DFT results

C2NZr3 in I4/mmm by DFT (PBEsol) → DOS near EF (about ±0.2 eV) 0.228 states/eV per atom, G_Hill 182.7 GPa, Young's modulus (Voigt–Reuss–Hill average) 440.1 GPa, elastic stiffness constant C11 481.5 GPa, elastic stiffness constant C12 153.4 GPa, elastic stiffness constant C13 108.2 GPa
LaRu2SiAs in I4mm by LAK → DOS near EF (about ±0.2 eV) 0.419 states/eV per atom
Cu3Pt in Pmmm by DFT (r2SCAN) → DOS near EF (about ±0.2 eV) 0.331 states/eV per atom, average vF 7.130 10⁵ m/s, G_Hill 59.98 GPa, Young's modulus (Voigt–Reuss–Hill average) 162.5 GPa, VRH Poisson's ratio 0.354, longitudinal sound velocity vl (polycrystalline) 4.569 km s⁻¹
AgAl3Sc4 in Pmmm by SOGGA → DOS near EF (about ±0.2 eV) 0.690 states/eV per atom
BaCaZnAg in Amm2 by r2SCAN+SOC → DOS near EF (about ±0.2 eV) 0.686 states/eV per atom, average vF 4.153 10⁵ m/s
NiB2 in Pmmn by MS-B86bl → DOS near EF (about ±0.2 eV) 0.336 states/eV per atom
InSn2 in I4/mmm by AM05 (remark: doubtful: it relaxed to a cell whose proportions differ from the given one's by over 8%) → DOS near EF (about ±0.2 eV) 0.478 states/eV per atom, average vF 12.01 10⁵ m/s
InNiSn in I4/mmm by DFT (LDA) → DOS near EF (about ±0.2 eV) 0.377 states/eV per atom